## Pb8SnSiGe2 (space group I4/mmm)
r2SCAN meta-GGA results
DOS near E_F (about ±0.4 eV): 0.389 states/eV per atom

## lautite (CuAsS) (space group Pnma), -1% biaxial strain in the (001) plane
DFT (PBE) results
DOS near E_F (about ±0.4 eV): 0.089 states/eV per atom
strain energy: 0.976 meV/atom
direction-averaged in-plane stress σ_ip (positive for tension): -0.883 GPa

## TiCo6SiGe5 (space group P6mm, No. 183), under 10 GPa pressure
DFT (PBEsol) results
DOS near E_F (about ±0.4 eV): 0.723 states/eV per atom
spin polarization near E_F: -0.62 %
maximum site-projected spin moment: 0.181 Bohr magnetons

## Ag6TeSe5 (space group P3m1, No. 156), +0.75% uniaxial strain parallel to [0001]
DFT (PBEsol) results
DOS near E_F (about ±0.4 eV): 0.336 states/eV per atom
strain energy: 0.255 meV/atom
uniaxial tensile stress (negative in compression): 0.506 GPa

## SnCu2Te3 (space group Cc, No. 9)
revTPSS results
DOS near E_F (about ±0.4 eV): 0.224 states/eV per atom

## CsTe2O6 (space group Fd-3m, No. 227)
r2SCAN meta-GGA results
DOS near E_F (about ±0.4 eV): 0.056 states/eV per atom

## WTa3Hf2C6 (space group Cm, No. 8)
DFT (PBE) results
DOS near E_F (about ±0.4 eV): 0.318 states/eV per atom

## gray antimony (Sb)
r2SCAN meta-GGA results
DOS near E_F (about ±0.4 eV): 0.130 states/eV per atom

## Ti5Hf2N7 (space group C2/m, No. 12), C2/m-type order, 52% pairs of dissimilar atoms
DFT (PBEsol) results
DOS near E_F (about ±0.4 eV): 0.408 states/eV per atom

## WTaSe4 (space group P-3m1, No. 164), (0001)-plane biaxial strain: +1%, cell clamped out of plane
r2SCAN+D3(BJ) results
DOS near E_F (about ±0.4 eV): 0.341 states/eV per atom
strain energy: 3.012 meV/atom
direction-averaged in-plane stress σ_ip (positive for tension): 2.268 GPa

## Ti3Zr2Hf2N7 (space group R3m, No. 160)
DFT-LDA results
DOS near E_F (about ±0.4 eV): 0.346 states/eV per atom

## Al2B4N5As (space group P3m1, No. 156)
r2SCAN+D4 results
DOS near E_F (about ±0.4 eV): 0.144 states/eV per atom

## Ga5InNAs5 (space group P3m1, No. 156)
PBE+D3 results
DOS near E_F (about ±0.4 eV): 0.083 states/eV per atom

## Sn3CuAu2 (space group P-3m1, No. 164), uniaxial [0001] strain of +1.5%, laterally clamped
DFT (PBEsol) results
DOS near E_F (about ±0.4 eV): 0.350 states/eV per atom
strain energy: 2.440 meV/atom
uniaxial tensile stress (negative in compression): 2.492 GPa

## Fe (space group Im-3m, No. 229), ferromagnetic (001) planes stacked antiferromagnetically
DFT-LDA results
DOS near E_F (about ±0.4 eV): 2.835 states/eV per atom
maximum site-projected spin moment: 0.000 Bohr magnetons
experiment: Fe (bcc, Im-3m): ordered moment = 2.22 μB (for Fe, polarised neutron diffraction)

## ordered WGe0.5Si1.5 (space group Aem2, No. 39)
DFT (PBE) results
DOS near E_F (about ±0.4 eV): 0.168 states/eV per atom

## Zr5Hf2N7 (space group R-3m, No. 166), -1.5% biaxial strain parallel to (0001)
DFT-LDA results
DOS near E_F (about ±0.4 eV): 0.316 states/eV per atom

## InB3N4 (space group C2/m, No. 12)
optB88-vdW results
DOS near E_F (about ±0.4 eV): 0.108 states/eV per atom

## Pt3Ta2SSe9 (space group P3m1, No. 156)
optB88-vdW results
DOS near E_F (about ±0.4 eV): 0.374 states/eV per atom

## W3ZrS4Te4 (space group P3m1)
DFT-LDA results
DOS near E_F (about ±0.4 eV): 0.269 states/eV per atom

## Ni2ZnO4 spinel, ISPIN = 1
r2SCAN meta-GGA results
remark: doubtful
DOS near E_F (about ±0.4 eV): 0.838 states/eV per atom

## GaB12C2 (space group R-3m, No. 166), -1.2% uniaxial strain parallel to [0001]
DFT (PBEsol) results
remark: doubtful: the average over energy may be far from the value at the Fermi level itself, and can even change the other way
DOS near E_F (about ±0.4 eV): 0.125 states/eV per atom

## In2PI (space group P3m1, No. 156), +0.8% biaxial strain parallel to (0001)
PBE+D3(BJ) results
DOS near E_F (about ±0.4 eV): 0.211 states/eV per atom
strain energy: 0.806 meV/atom
direction-averaged in-plane stress σ_ip (positive for tension): 0.578 GPa

## Sn2GeSiTe8 (space group Pmmm, No. 47)
r2SCAN+rVV10 results
DOS near E_F (about ±0.4 eV): 0.679 states/eV per atom